PBE predicts that Nb₂BAs (space group No. 194) (lattice parameters set to Nb₂CAs values) has a density of states within about 0.2 eV of the Fermi level of 0.289 states/eV per atom.

r2SCAN gives AgCo₂W (space group No. 123) a density of states within about 0.2 eV of the Fermi level of 1.174 states/eV per atom and a mean Fermi velocity of 2.117 10⁵ m/s.